Compound; System; Method; Remark; Result
[VO(OH)3](aq) + C6H6O2(aq) = [VO(C6H5O2)(OH)2](aq) + H2O; ligand, in any protonation state: catecholate; DLPNO-CCSD(T)/CBS//B3LYP-D4 plus ωB97M-V/SMD solvation with no outer waters; "not checked against measurements, and ωB97M-V/SMD's mean absolute error on binding constants is 8.1 log units; a large T1 diagnostic"; log10 equilibrium constant (25 °C) 0.1
aqueous equilibrium [TaO(OH)4(H2O)]⁻ + C2H2O4 ⇌ [Ta(C2O4)(OH)4]⁻ + 2 H2O; ligand, in any protonation state: oxalate; ωB97M-V/SMD//B3LYP-D4 with no outer waters; not checked against measurements, and ωB97M-V/SMD's mean absolute error on binding constants is 8.1 log units; "log10 equilibrium constant (25 °C) 18.3; standard Gibbs free energy change for the reaction at 25 °C -104.4 kJ/mol"